Q: What does r²SCAN+rVV10 give for a Cl atom (bonded to 3 Rh of the surface; one of 2 alike) of the adsorbed product of the step MoO2Cl* → MoO2* + Cl* (earlier: MoO2Cl2 dissociates at its bond to Cl) on pristine rhodium (111) substrate (surface coverage 1.01 nm⁻²) (remark: the product may have lower forms)?
A: The shortest Cl(adsorbate)–Rh(surface) bond length is 2.41 Å, the maximum bond length r_max(Cl–Rh_surf) is 2.44 Å and the height z (z = 0 at the top heavy atom of the adsorbate-free surface) is 1.9 Å.